Computed values

Q: What does HSE give for a substitutional vanadium impurity at the Mg site in rock salt MgO (charge +1, spin 1, about D4h symmetry, nucleus: O with 1 V at 2.02 Å and 5 Mg at 2.13 to 2.21 Å, 2.02 Å from the atom with the most spin, mean of 4 alike)?
A: The principal ¹⁷O hyperfine value (smallest in size) is -3.21 MHz, the principal ¹⁷O hyperfine value (middle in size) is 3.54 MHz, the principal ¹⁷O hyperfine value (largest in size) is 4.03 MHz and the core-polarization part of the isotropic ¹⁷O hyperfine coupling is 0.06 MHz.

Q: What does r²SCAN give for the recoil ejection of N from the surface of bare cubic TaN(100) (N on top of the slab, bound to the surface by 5 N-Ta bonds, kicked 25° off the outward normal along a random unobstructed azimuth, 0.77 nm² lateral cell, 0 K)?
A: The mean length of its N-Ta bonds to the surface (before the kick) is 2.25 Å, the Bader charge of the kicked N (before the kick) is -1.73 e and the mean Bader charge of the Ta bonded to it (before the kick) is 1.79 e.